{"formula": "In3GaTe2Se2", "sg": "Cm, monoclinic", "case": "2D sheet, layer number N = 1", "xc": "HSE06 hybrid DFT", "remark": "doubtful", "electron affinity χ [eV]": 4.03}
{"formula": "GeSi2O6", "sg": "C2, monoclinic", "xc": "HSE06+D3(BJ)", "computed maximum gap around the Fermi energy [eV]": 6.715, "computed electronic gap between occupied and empty levels [eV]": 6.715}
{"formula": "Sc4AlInN6", "sg": "Cmmm, orthorhombic", "xc": "r2SCAN meta-GGA", "Hill shear modulus [GPa]": 151.7, "Young's modulus E in the Hill approximation [GPa]": 367.1, "frequency of the highest optical mode at Γ in the computed cell [cm⁻¹]": 637.4}
{"formula": "PdAs2", "sg": "Pa-3", "case": "(001) surface, 6.1 Å film", "xc": "r2SCAN meta-GGA", "VBM depth below vacuum [eV]": 5.06}
{"formula": "HfTiGa4", "sg": "I-4m2, tetragonal", "case": "silicon replacing gallium (SiGa) (next to 6 Ga, 2 Hf and 4 Ti), on 1 of 16 sublattice sites", "xc": "r2SCAN+SOC", "average DOS within approximately ±0.4 eV of the Fermi level [states/eV per atom]": 0.356}
{"formula": "BiGaCS", "sg": "R3m, rhombohedral", "xc": "SevenNet-l3i5+D3(BJ) (machine-learned potential)", "cell volume per atom [Å³/atom]": 21.6}
{"formula": "HfSSe", "sg": "P3m1, trigonal", "case": "2D sheet, N = 2 layers", "xc": "HSE06@PBE", "remark": "doubtful: the k-mesh, or the interpolation on it, may be too coarse", "electron affinity χ [eV]": 4.69}
{"formula": "GeSi2C2Sn(11-20) surface", "sg": "P3m1, trigonal", "case": "film thickness 5.2 Å", "xc": "PBE+D3(BJ)", "electron affinity χ [eV]": 4.52}
{"formula": "sudovikovite (PtSe2)", "case": "phosphorus replacing selenium (PSe), doped at 1 in 18, biaxially strained by +1.6% in the (0001) plane", "xc": "PBE+D3(BJ)", "substitution energy E_sub [eV]": 0.24}
{"formula": "body-centered cubic Mo", "xc": "r2SCAN+rVV10", "average DOS within approximately ±0.2 eV of the Fermi level [states/eV per atom]": 0.563, "mean Fermi velocity ⟨vF⟩ [10⁵ m/s]": 8.360}
{"formula": "AlN", "sg": "F-43m", "case": "Mg substituting for Al, 1 in 16", "xc": "DFT (PBEsol)", "cell parameter a [Å]": 4.399, "average of the 4 shortest interatomic distances from the doping site [Å]": 2.039, "ΔV/V (per-atom volumes) [%]": 1.478}
{"formula": "tetragonal GeO2", "case": "bismuth replacing germanium (BiGe), on 1 of 8 sublattice sites", "xc": "DFT (PBEsol)", "cell parameter a [Å]": 4.532, "length of lattice vector c [Å]": 2.969, "average of the 6 shortest interatomic distances from the doping site [Å]": 2.133, "ΔV/V (per-atom volumes) [%]": 7.817}
{"formula": "Ga4AsP3", "sg": "P-43m, cubic", "xc": "DFT (PBE)", "remark": "doubtful", "mean clamped-ion dielectric constant": 11.60, "polarization-averaged long-wavelength refractive index": 3.406}
{"formula": "GeSiO4", "sg": "C2221", "case": "neutral O interstitial, 24-atom cell", "xc": "r2SCAN meta-GGA", "computed maximum gap around the Fermi energy [eV]": 4.234, "computed electronic gap between occupied and empty levels [eV]": 4.234}
{"formula": "MoSeTe", "sg": "R3m", "case": "sheet, 3 layers", "xc": "HSE06@PBE", "remark": "doubtful", "electron affinity χ [eV]": 4.71}
{"formula": "NbP(11-20) surface", "sg": "P-6m2, hexagonal", "case": "film thickness 4.9 Å", "xc": "DFT (PBEsol)", "surface energy σ [J/m^2]": 2.57}